Computed values

[r²SCAN+rVV10] hydroxylated (101) face of α-cristobalite SiO2 with 4.9 OH nm⁻² present as single silanols, band of the Si-O stretch of OH bonded to Si (mixed with the motion of the slab's own bonds; the higher in wavenumber of 2 such; one mode per cell) at the reacting site after the step O-HfI3* + H2S → O-HfI2(SH)* + HI (earlier: HfI4 binds at O-H and loses I as HI), 1.6 nm² cell (remark: such values missed their lab check in r2SCAN+rVV10; the product may have lower forms): wave number (harmonic) = 985 1/cm, harmonic band position after H → D exchange = 962 1/cm